We ran HSE06 on Rh₆YbP₄ (P3) and found that its density of states within about 0.4 eV of the Fermi level is 0.370 states/eV per atom. When a neutral vacancy on the copper sublattice (VCu) (16-fold site) in Cu₅Sc (F4̄3m) (48-site supercell) is calculated with r2SCAN+D3(BJ)-ATM (remark: doubtful: a label or description may not fit the structure that was computed), the density of states within about 0.4 eV of the Fermi level is 0.495 states/eV per atom.